DFT-PBE gives AlGa2NAs2(100) surface [I-4m2, no. 119] (thickness t = 7.5 Å) a calculated band gap of 0.00 eV.
HSE06@PBE gives Cd4P6ICl [C2, no. 5] a calculated band gap of 1.72 eV.
PBE0 predicts that Ga3ScO6 [R3, no. 146] has a calculated band gap of 5.45 eV.
r2SCAN+rVV10 predicts that SnSi5 [Imm2, no. 44] has a calculated band gap of 0.47 eV.